Calculated properties

Task: estimate the r²SCAN+rVV10 result for the reaction O-H* + Mo(cht)(CO)3 → O-Mo(CO)3(cht·H)* (Mo(cht)(CO)3 = tricarbonyl(cycloheptatriene)molybdenum) at a full inhibitor layer of (dimethylamino)trimethylsilane (bound by SiMe3(NMe2) + H* → SiC3H9* + C2H7N; 2.8 per nm²) on amorphous SiO2 with 4.1 OH per nm² (1.45 nm² cell) (remark: not checked against measurements; from a constrained structure, not a true saddle; one patch of a glass that a learned potential made; the slab has a lower form; the true top may be higher).
Answer: transition-state energy (relative to the separated reactants) 1.78 eV, activation barrier (from the adsorbed state) 2.40 eV and shift of the transition-state energy by the inhibitor (inhibited less uninhibited surface, each at its best site) 1.73 eV

Task: estimate the rev-vdW-DF2//r²SCAN+rVV10 result for the reaction [C4H9S]* + SiH3(NiPr2) → NiPr2* + [C4H9S]SiH3 (SiH3(NiPr2) = (diisopropylamino)silane) at a full inhibitor layer of butanethiol (bound by BuSH → C4H9S* + ½ H2; 5.7 per nm²) on clean ruthenium (0001) surface (slab cell with a surface area of 1.57 nm²) (remark: not checked against measurements; from a constrained structure, not a true saddle).
Answer: transition-state energy (relative to the separated reactants) 6.35 eV and activation barrier (from the adsorbed state) 6.68 eV